Simulation summary

r²SCAN+rVV10 gives BAs (boron monoarsenide) [R3m] a net magnetic moment μ of 0.00 μB/atom.
HSE06 hybrid DFT gives Ba1 O9 Si4 [Pbcm] a theoretical min. direct gap of 6.73 eV and a theoretical band gap including spin-orbit coupling of 6.67 eV.
r2SCAN meta-GGA gives Ni8Pt [I4/mmm] a net magnetic moment μ of 0.73 μB/atom.
r²SCAN+U predicts that a neutral oxygen vacancy (V_{O}) in rhodonite (manganese(II) metasilicate) (O-rich) has a formation energy of 5.46 eV.
HSE06 hybrid DFT predicts that Cs₂GeO₃ (caesium metagermanate) [Cmcm] has a theoretical min. direct gap of 4.65 eV, a mass per unit volume of 4.73 g cm⁻³ and a decomposition energy ΔEd (compound minus competing phases) of 37 meV per atom.
r2SCAN meta-GGA predicts that a neutral S vacancy in Cu2C3S3 [P-1] (S-rich) has a formation energy of 2.63 eV.
r2SCAN meta-GGA gives the (211) Ir2 N1 Ta4 surface [Fd3̄m] a surface energy γ of 2.66 J m-2.
r²SCAN+rVV10 gives orthorhombic cesium lead tribromide a mass per unit volume of 4.92 g cm⁻³, a decomposition energy ΔEd (compound minus competing phases) of 14 meV per atom and an E_coh per atom of 3.14 eV per atom. In experiments on it, the density is 4.86 g/cm³ (orthorhombic).
r2SCAN meta-GGA gives PrOs4As12 [Im-3] a formation energy of -0.41 eV per atom.
r²SCAN+rVV10 predicts that CsHf15N18 [P-62m] has a mass per unit volume of 10.55 g cm⁻³, an E_coh per atom of 7.38 eV per atom and a density of states at the Fermi energy of 0.095 per eV per atom.
r²SCAN+U predicts that Fe1 O6 Si2 V1 [P2₁/c] has a highest magnetic moment on any atom of 3.37 μ_B, a spontaneous magnetization of 0.00 T and an energy change from FM to the most stable non-FM ordering of -75 meV per magnetic atom.
r2SCAN meta-GGA predicts that Ga2 Zn1 Zr1 [P4/mmm] has a net magnetic moment μ of 0.00 μB/atom.